Compound	Case	Theory	Remark	ΔE_B(In 3d) relative to InCl3(g) (solid from E_VBM of InP, gas from E_vac) [eV]
HfO2 on InP(001) (In-term.)	mean line of the regular In atoms inside the InP in a stack	PBEsol ΔSCF on HSE06 geometries	one small model of the interface	-9.24